First-principles data

With HSE06, we obtain for a manganese dopant on a magnesium site (Mn(Mg)) in tetragonal ordered Mg0.5Zn0.5Se [P-4m2] (ordered phase of the alloy) (remark: less sure for a partly filled d or f shell; a charge may not be stable; the host's gap may be too narrow; this method missed its lab check) a transition level ε(0/+) measured from the VBM of 0.01 eV and a transition level ε(0/+) measured down from the CBM of 2.94 eV. Calculations on the reaction Ti(N(CH3)2)* + H* → Ti* + HN(CH3)2* on Si/Ti-terminated Ti5Si3(0001) with harmonic transition-state theory on r2SCAN+rVV10//rev-vdW-DF2 (remark: the same calculation in rev-vdW-DF2 missed its lab check on barriers; run without spin, with rev-vdW-DF2's change with spin added; the program warned about an electronic state; the saddle is only one stage's, and another may be higher; DFT didn't follow the whole path) yield a log10 k_fwd (s⁻¹ per site, unit coverages) at 200 °C of -8.9, a log10 k_fwd (s⁻¹ per site, unit coverages) at 300 °C of -5.0, a log10 k_fwd (s⁻¹ per site, unit coverages) at 400 °C of -2.2 and a lg(k_rev/s⁻¹) at 300 °C, site-normalised, unit coverages of 10.8. With r2SCAN+rVV10, we obtain for a gain peak (mostly the umbrella of CH3 bonded to Si) in the infrared difference spectrum (after less before, reacting groups only, field normal to the surface, 20 cm-1 line width) of the step SiMe3(NMe2) → SiMe3* + NMe2* on bare Rh(111) (1.0 nm² cell) (remark: not checked against measurements; the product may have lower forms) a gain in integrated IR intensity per cell, taken as that of one line of matching height of 2.9 km/mol. Calculations on the second intermediate in the aqueous cleavage of the Si-O bond of Si(OH)F2-OSi(OH)3 (a cluster model of SiO2) by HF with H3PO4 (3 further explicit waters, etchant at 1 mol/L, its parts already together, associative path; at this point: adduct) with B3LYP-D4/C-PCM yield a distance between the central Si and the leaving O of 1.960 Å. With r2SCAN, we obtain for a defect pair of a hydrogen interstitial and a magnesium dopant on a boron site (H(i)–Mg(B)) in c-boron nitride (ground-state configuration in each charge state) (remark: not checked against measurements) a relaxation volume in charge state 0 of 12.4 Å^3, a slope of the defect formation energy versus biaxial strain in the (001) plane (tensile positive) for charge state 0 of -476 meV/%, a lowest slope of formation energy vs. tensile strain among defect orientations, uniaxial stress along [110], charge 0 of -259 meV/% and a dE_f/dε for uniaxial stress ∥ [110] (ε > 0 in tension, q = 0, max. over orientations) of -219 meV/%. With r2SCAN+rVV10, we obtain for an individual Mn atom on the (100) surface of Au a d(ad–Au), shortest, most stable site of 2.60 Å, a vertical distance above the outermost atom of the clean surface, at the minimum-energy site of 1.49 Å, an atoms-in-molecules (AIM) charge at the lowest-energy site of 0.93 e and an absolute Hirshfeld spin moment of the adatom at its most stable site of 4.68 Bohr magnetons. With r2SCAN on HSE06 geometries, we obtain for a copper dopant on a silicon site (Cu(Si)) in 3C-silicon carbide (3C polytype, charge -2, spin 1/2, about C1 symmetry, nucleus: C with 3 Si at 1.81 to 1.84 Å and 1 Cu at 2.01 Å, 2.01 Å from the atom with the most spin) (remark: in a test radical the isotropic part was over 25% off the all-electron value) a carbon-13 contact hyperfine coupling of 40.2 MHz and an anisotropic ¹³C HFC A_aniso (A∥ = A_iso + 2A_aniso) of 16.4 MHz. Calculations on an O atom (bonded to 3 In and 1 Ga; 3.84 Å from the defect) at an O vacancy holding two H (charge 0; as two H on metals; the missing O was bonded to 2 In and 2 Ga; nearest metals In at 1.9 Å, Ga at 2.1 Å, In at 2.1 Å, Ga at 2.9 Å and Ga at 3.4 Å) in amorphous InGaO_x (In/Ga = 2/1) with HSE06 on r2SCAN geometries (remark: such values missed their lab check; a learned potential made the glass; includes a lasting rearrangement of the glass) yield an oxygen-17 quadrupolar coupling C_Q of -2.65 MHz. Calculations on an O atom (bonded to 2 In and 2 Zn; 3.15 Å from the defect) at interstitial H (charge -1; as H on metal; nearest metals In at 1.8 Å, In at 2.0 Å, Ga at 3.2 Å, Zn at 3.3 Å and Ga at 3.5 Å) in a-In–Ga–Zn–O with cation ratio In:Ga:Zn = 3:1:1 with r2SCAN (remark: not checked against measurements; a learned potential made the glass; usually not the lowest form at this charge; without the cell's charged background, about 0.2 eV higher per unit of positive charge; with the core hole its sign may differ) yield an O 1s binding energy shift in the initial-state approximation, relative to the O mean in the pristine film of -0.11 eV and a ΔEB(O 1s, initial state) with respect to the same site in the defect-free cell of -0.29 eV. Calculations on a bilayer of GaSe-type Ga2SeTe (Se-Ga-Ga-Te from the bottom) midway between AbbA BccB and AbbA CaaC stacking (sites labeled bottom to top, uppercase for anions and lowercase for cations) with r2SCAN+rVV10 (remark: not checked against measurements) yield a relative energy with respect to AbbA BccB stacking of 17.96 meV per unit cell, an interlayer distance between facing atomic planes of 3.548 Å and an electrostatic potential of the top vacuum region relative to the bottom one of 688.2 mV. With rev-vdW-DF2, we obtain for Ru(dmbd)(CO)3 adsorbed on Al/Ru-terminated RuAl(110) (dmbd: 2,3-dimethylbutadiene) (remark: this method missed its lab check; some starts fell apart, so it may be short-lived) an adsorption energy (negative values indicate binding) of -3.04 eV and a formation energy referenced to solid Ru and gas-phase CH4, H2O and H2 of 8.16 eV. Calculations on the [001] step on the (110) surface of WSi2 (tungsten disilicide) ((320) vicinal of the C11b structure, unreconstructed, step height one layer, terraces 11.3 Å wide, Si average for CN = 6 (rc = 3.13 Å)) with PBEsol yield a displacement u⊥ from the bulk lattice site (normal to the vicinal plane, positive outwards) of 0.02 Å and an average bond length change relative to bulk of -0.1 %.